Simulation summary

When Al<sub>3</sub>AsTe<sub>3</sub>(010) (space group No. 8) (atoms: as cut) is calculated with HSE06, as a correction to r²SCAN+rVV10, the ionisation energy by HSE06 is 4.61 eV and the electron affinity by HSE06 is 3.41 eV.